Calculated properties

Within r²SCAN+rVV10, the (10-10) surface of Os2B3 (space group P63/mmc) is found to have a work function of 5.2 eV.
A (211) slab of HfCu2Zn (space group Fm-3m, cubic) was studied in r²SCAN+rVV10, where its work function equals 4.2 eV.
The (110) surface of LaOs2B2 (space group Fddd) was studied in r²SCAN+rVV10, where its work function equals 4.4 eV.
The (001) surface of Ca2MgIr2 (space group Immm) was studied in r2SCAN meta-GGA, where its work function equals 2.1 eV.
Within r2SCAN meta-GGA, a (111) slab of LiIrIn2 (space group Fm-3m, cubic) is found to have a work function of 3.6 eV.
A (210) slab of Sc2Au (space group Pnma, orthorhombic) was studied in DFT-LDA, where its work function equals 3.9 eV.